First-principles data

RPBE predicts that a near-interface Ge dangling bond with two Si and one Ge back-bonds at SiO₂ on strain-relaxed Si₀.₅Ge₀.₅(001) (1.4 Å into the Si0.5Ge0.5 from interface 1, total charge 0, reaction: Ge• + HF → Ge-F + H) (remark: one path at one site in one model; the released atom ends up bonded, not free; not checked against measurements) has an energy change from the isolated neutral dangling bond and gaseous HF to the initial state of 0.33 eV, an ETS − E(DB⁰) − E(HF, gas) of 1.86 eV and an EFS − E(DB⁰) − E(HF, gas) of 0.93 eV.